Computed values

Cu3Ni7 (R-3m) was studied in DFT (PBEsol), where its bulk modulus K equals 211 GPa.

Ag8F48OsV7 (R-3) was studied in r2SCAN meta-GGA, where its bulk modulus K equals 17 GPa.

Cu2GaSr (R-3m) was studied in DFT (PBEsol), where its bulk modulus K equals 60 GPa.

Within r2SCAN meta-GGA, Sc2ZnGa5 (Pbam) is found to have a bulk modulus K of 89 GPa.

Within r2SCAN+rVV10, KSbZn (P4/nmm) is found to have a bulk modulus K of 29 GPa.

SiS2 (silicon(IV) sulfide) (P2_1/c) was studied in r2SCAN+rVV10, where its bulk modulus K equals 19 GPa.

Within r2SCAN meta-GGA, Ba6Sc2Al4O15 (P2/c) is found to have a bulk modulus K of 107 GPa.

NaNbS2 (P6_3/mmc) was studied in r2SCAN meta-GGA, where its bulk modulus K equals 83 GPa.

Ni3TeO6 (R3) was studied in r2SCAN+U, where its bulk modulus K equals 182 GPa.

Within r2SCAN+rVV10, Sc2CuSb4 (P-4m2) is found to have a bulk modulus K of 79 GPa.

Within r2SCAN meta-GGA, Ag4K2Se3 (C2/m) is found to have a bulk modulus K of 33 GPa.

CuMn2F9 (P-3m1) was studied in r2SCAN meta-GGA, where its bulk modulus K equals 109 GPa.

CsFeO2 (Fd-3m) was studied in r2SCAN+U, where its bulk modulus K equals 82 GPa.

Co8AuGe8Te7 (P1) was studied in r2SCAN meta-GGA, where its bulk modulus K equals 108 GPa.

FeRhSb4 (P-1) was studied in r2SCAN meta-GGA, where its bulk modulus K equals 76 GPa.

Cs2Mn3S4 (Ibam) was studied in r2SCAN+rVV10, where its bulk modulus K equals 32 GPa.